Computed values

SiMe2(NMe2)2 adsorbed on bare Cu(111), coverage 1.14 per nm², intact by rev-vdW-DF2 → shortest bond from adsorbate N to surface Cu 2.41 Å
trimethyl(pyrrolidino)silane adsorbed on bare Cu2O(111), coverage 0.81 per nm², intact by r2SCAN+rVV10 → shortest bond from adsorbate N to surface Cu 1.99 Å, largest change in Si-N bond length on adsorption 0.102 Å, largest change in C-N bond length on adsorption 0.058 Å